Calculated properties

Q: What does r2SCAN give for a (001) thin film of titanium zinc oxide Ti3Zn2O (approximately 8 Å thick, indexed in the ordered unit cell, with Zr on the outermost Ti sites)?
A: The work function is 3.38 eV.

Task: estimate the PBEsol result for Br substituting for Te (next to 1 Ac, 3 Na and 2 Sb) in Na2AcSbTe4 (P2/m) (1 in 16) (remark: doubtful).
Answer: ΔE_sub -0.78 eV

Q: What does MS0 give for a two-dimensional (2D) nanosheet of InSbO3 (R-3) (N = 2 layers)?
A: The theoretical smallest valence-to-conduction band gap at the same k-point is 3.496 eV.

Task: estimate the HSE06 result for Ti_Zr (6-fold site) in zirconium iron antimonide Zr10FeSb5 (C2) (1 of 20 replaced) (remark: doubtful: the cells may be in different spin or electronic states, so their differences needn't come from the stated change).
Answer: near-E_F spin polarization -5.43 % and total spin magnetic moment of the cell 5.824 μB

Q: What does LDA give for the (100) surface of SrPd2P4 (I4/mmm) (10.3 Å film) (remark: doubtful: it includes the strain energy of another functional's geometry)?
A: The E_surf is 0.84 J/m^2.

Task: estimate the PBEsol result for Ce_Ti in K2NiF4-type strontium orthotitanate (1 of 5 replaced).
Answer: cell length a 3.972 angstrom, cell length c 12.53 angstrom, average bond length at the dopant site (6 nearest neighbors) 2.161 angstrom and volumetric strain based on volume per atom 5.564 %

Q: What does PBEsol give for Sc3Ag3Te2Se4 (C2/m)?
A: The elastic-constant Debye temperature T_D is 232.2 K.

Task: estimate the PBEsol+DMFT result for Ti4CuAl3 intermetallic (R3m).
Answer: largest local d moment surviving at long times in the paramagnet 0.219 μB, largest instantaneous d-shell magnetic moment 1.672 μB and QP mass enhancement 1.202